r2SCAN with spin-orbit coupling gives hexagonal NaHg2O2I [P6222] an α_R (CBM, r2SCAN) of 0.02 eV Å and a valley splitting at the valence band maximum (r2SCAN) of 0.000 meV.